With r²SCAN+rVV10//rev-vdW-DF2, we obtain for CH3NH* decomposition to CH3* and NH* over the Si-terminated (210) facet of HfSi (lattice parameters ordered b < c < a) (remark: not checked against measurements) a surface reaction energy ΔE, each adsorbate in its own cell of -0.88 eV.
With optB88-vdW//rev-vdW-DF2, we obtain for Al(CH3)2Cl(a) → Al(CH3)2(a) + Cl(a) on RuAl(110)-Al/Ru (remark: this method puts whole depositions too far uphill) a surface reaction energy ΔE, each adsorbate in its own cell of -0.02 eV.
Calculations on the etch step (*Si)2SiBr2 → the surface without it + SiBr2(g) (SiBr2 leaving; once the site has reacted with 1 HBr) on H/Si(100)-(2×1) with H-Si-Si-H dimers (1.18 nm² surface cell) with RPBE//r²SCAN+rVV10 (remark: r2SCAN+rVV10 missed its lab check on desorption) yield a net energy change of the reaction ending in isolated products of 1.76 eV.
Calculations on the reaction Si2H6* → 2 SiH3* on Co/Si-terminated CoSi(100) precovered with 3.2 Me-amd per nm² (1.56 nm² cell, Me-amd: N,N'-dimethylacetamidinate) with optB88-vdW//rev-vdW-DF2 (remark: not checked against measurements; it may split as it lands; the layer has a lower arrangement that the search missed) yield a surface reaction energy ΔE, each adsorbate in its own cell of -0.92 eV.
With optB88-vdW//rev-vdW-DF2, we obtain for Ir(acac)3 → Ir(acac)2 + acac (reactant and products adsorbed on Ir(100)) (acac: acetylacetonate) (remark: this method puts whole depositions too far uphill) a surface reaction energy ΔE, each adsorbate in its own cell of -2.05 eV.
With r²SCAN+rVV10//rev-vdW-DF2, we obtain for the elementary step PH2* + * → PH* + H* on Rh(100) (remark: not checked against measurements) a surface reaction energy ΔE, each adsorbate in its own cell of -1.65 eV.
With rev-vdW-DF2//r²SCAN+rVV10, we obtain for the etch step (*Ge)2(*SiCl)GeCl + Cl(g) → Ge-Cl-Si, with the radical bridging the two atoms whose bond has parted (Cl• breaking the Ge-Si dimer bond, from the Ge side) on Si0.5Ge0.5(100)-(2×1), with one Cl on each dimer atom (at a site where one Ge atom starts bonded to Cl at 2.16, Ge at 2.44, Ge at 2.45, Si at 2.47 Å, 1.22 nm² cell) (remark: not checked against measurements; its electronic state is in doubt; one random arrangement of the alloy; other bonds change too; without the halogen atom's spin-orbit coupling) a ΔE from the separated reactants to the product of -1.59 eV.
With rev-vdW-DF2, we obtain for the reaction AlI* → Al* + I* on Al/Ir-terminated IrAl(110) precovered with 7.8 Cl per nm² (1.02 nm² cell) (remark: this method puts whole depositions too far uphill; the layer rearranges into a higher form than its reference, and a lower one may exist; the surface itself rearranges; an adsorbed state may be short-lived) a surface reaction energy ΔE, each adsorbate in its own cell of 3.35 eV.
With RPBE//rev-vdW-DF2, we obtain for the reaction Al(C2H5)(acac)* → Al(acac)* + C2H5* on Al/Cu-terminated η2-CuAl(001) (axes b < c < a) (acac: acetylacetonate) (remark: this method puts whole depositions too far uphill) a surface reaction energy ΔE, each adsorbate in its own cell of 0.63 eV.
Calculations on the reaction CH3N* → CH3* + N* on Mo/Si-terminated tetragonal MoSi2(110) with rev-vdW-DF2 (remark: not checked against measurements) yield a surface reaction energy ΔE, each adsorbate in its own cell of 0.00 eV.
With r²SCAN on r²SCAN+rVV10 geometries, we obtain for the reaction Si-O + H2O → Si-OH + H-O of one molecule with one Si-O bond in vitreous TiSi2O6 (at one 1.66 Å bond of the attacked SiO4 unit, selected for low transition-state energy, the leaving O bridging 1 Si and 1 Ti at an angle of 142°) (remark: the same calculation in r2SCAN+rVV10 missed its lab check on reaction energies; a learned potential made the glass; other bonds change too; the search is unsure in glasses with a metal; counted from a lower form of the glass) an E(product) − E(empty glass) − E(free molecule) of -0.53 eV.
With optB88-vdW//rev-vdW-DF2, we obtain for the reaction AlF* + H* → Al* + HF* on Al-terminated D023-ZrAl3(110) (remark: this method puts whole depositions too far uphill) a surface reaction energy ΔE, each adsorbate in its own cell of 1.69 eV.
With rev-vdW-DF2, we obtain for the reaction Ni(Me-amd)2* → Ni(CH3NC(CH3)NCH2)(Me-amd)* + H* on Ni(111) (Me-amd: N,N'-dimethylacetamidinate) (remark: this method puts whole depositions too far uphill) a surface reaction energy ΔE, each adsorbate in its own cell of -0.22 eV.
With r²SCAN+rVV10//rev-vdW-DF2, we obtain for bond cleavage in Ta(CH3)(NH3)Cl2* yielding Ta(CH3)(NH2)Cl2* + H* on ε-TaN(10-11) terminated by N atoms (remark: this method puts whole depositions too far uphill) a surface reaction energy ΔE, each adsorbate in its own cell of -1.34 eV.
Calculations on the reaction O-TaCl4* + H2O → O-TaCl3(OH)* + HCl (co-reactant's ligand exchange; following O-H* + TaCl5 → O-TaCl4* + HCl; the grafted Ta is bonded to two O of the surface; one surface proton has also moved) on hydroxyl-terminated hexagonal La2O3(0001) with a surface OH density of 10.0 nm⁻² (1.20 nm² surface cell) with rev-vdW-DF2//r²SCAN+rVV10 (remark: not checked against measurements) yield an E_rxn (separated products vs. separated reactants) of 0.25 eV, a best-site reaction energy including product desorption, from separated reactants to separated products (best of the sites found) of 0.15 eV, an energy of reaction from isolated reactants to adsorbed products, before any product desorbs of -0.16 eV and an E_des of the gaseous product of 0.41 eV.
Calculations on CH3CH2I* → CH2CH2I* + H* on Mo(110) precovered with 3.6 PF3/nm² (surface cell area 1.12 nm²) with rev-vdW-DF2 (remark: not checked against measurements) yield a surface reaction energy ΔE, each adsorbate in its own cell of -0.44 eV.